Simulation summary

PBEsol run on SnC4Si7 (Cm) finished: average nearest-neighbor distance around C (CN = 4) = 1.961 Å
HSE06 run on Be4SiC3N8 (C2) finished: average nearest-neighbor distance around C (CN = 4) = 1.499 Å, average nearest-neighbor distance around Si (CN = 4) = 1.693 Å